Simulation summary

Compound; Symmetry; System; Method; Remark; Result
Cu₂BaP₄; No. 70; (001)-oriented surface, Ba-terminated, with 2 P beneath and, on the other side, terminated by 2 P, with Cu beneath; DFT (r2SCAN); -; "surface energy γ̄ (mean of top and bottom surfaces) 0.83 J/m2; mean tensile surface stress τ (in-plane average) 0.4 N/m"
diamond-cubic Ge; Fd-3m; Al on Ge's site next to Sb on Ge's site; hybrid DFT (HSE06); -; association energy (> 0 is attractive) for (Al_Ge–Sb_Ge)⁰ formed from Al_Ge⁻ + Sb_Ge⁺ 0.43 eV
cubic lanthanum oxide; -; (110)-oriented surface, LaO₂-terminated, with O beneath, from the bulk band edges; DFT (r2SCAN); -; ionization potential 4.48 eV
LaGe₅; No. 71; (103)-oriented surface, LaGe₅-terminated, with LaGe₅ beneath; DFT (r2SCAN); -; surface energy σ 0.56 J/m2
MnCaGe; No. 129; (001)-oriented surface, Ca-terminated, with Ge beneath, from the bulk band edges; hybrid DFT (HSE06); -; electron affinity χ 1.82 eV
loellingite iron diarsenide; -; silicon dopant on an arsenic site, at the chemical potential limit most favorable to the defect; r²SCAN with HSE06 band edges; further charges may be stable; "E_f(q = +2, EF = E_VBM) 0.34 eV; E_f(q = +1, EF = E_VBM) 0.78 eV; E_f(q = -1, EF = E_VBM) 1.56 eV"
ZnMgS₂; No. 115; nitrogen dopant on a sulfur site; hybrid DFT (HSE06); -; "triple donor level (2+/3+) above Ev 0.46 eV; triple donor level (2+/3+) below Ec 3.35 eV; acceptor level (−/0) above Ev 0.80 eV; acceptor level (−/0) below Ec 3.00 eV"
In2AsP; I-42d; Mg on In's site, in the growth that favours it most; r²SCAN+rVV10 with HSE06 band edges; -; "E_f(q = 0, EF = E_VBM) 1.02 eV; E_f(q = -1, EF = E_VBM) 1.05 eV"
B1 magnesium oxide; -; pair made of a lithium dopant on a magnesium site and a vacant magnesium site; hybrid DFT (HSE06); the host may rearrange around Li_Mg–v_Mg(+1); "donor level (0/+) above Ev 0.27 eV; donor level (0/+) below Ec 6.27 eV"
α-Al2O3; R-3c; W on Al's site; DD-RSH-CAM; -; 300 K emission peak width (FWHM) for capture of a VBM hole by the 0 charge state 0.81 eV
Pb2HgO2Br2; C2/m; -; r²SCAN+rVV10; -; heat of formation -1.06 eV per atom
baddeleyite (zirconia); -; pair made of a hafnium dopant on a zirconium site and a magnesium dopant on a zirconium site; hybrid DFT (HSE06); the host may rearrange around Hf_Zr–Mg_Zr(+1); "donor level (0/+) above Ev 0.67 eV; donor level (0/+) below Ec 4.54 eV"
wurtzite zinc oxide; No. 186; pair made of a chlorine dopant on an oxygen site and a vacant zinc site; hybrid DFT (HSE06); -; "association energy (> 0 is attractive) for (Cl_O–Va_Zn)⁺ formed from Cl_O⁺ + Va_Zn⁰ 1.30 eV; association energy (> 0 is attractive) for (Cl_O–Va_Zn)⁰ formed from Cl_O⁺ + Va_Zn⁻ 1.63 eV; association energy (> 0 is attractive) for (Cl_O–Va_Zn)⁻ formed from Cl_O⁺ + Va_Zn²⁻ 1.95 eV"
4H-silicon carbide; -; pair made of a boron dopant on a carbon site and fluorine at an interstitial site; hybrid DFT (HSE06); B_C–F_i(+4) may not be converged; spin magnetic moment in the +4 charge state 0 μ_B
SrAgSeF; P4/nmm; (101) surface, ending in Se over AgF; DFT (r2SCAN); -; "energy of occupied surface states above the valence band maximum 0.86 eV; average surface stress (fxx + fyy)/2 (positive in tension) 0.1 N/m"
Y0.476Hf0.524NiAl; P-62m; random alloy; DFT (r2SCAN); -; cell volume per atom 16.6 Å³ per atom